With HSE06+D3(BJ), we obtain for C2I4O2Pt2 in C2/c (-0.8% biaxial strain in the (010) plane) (remark: doubtful) a conduction-band effective mass of 1.99 m0.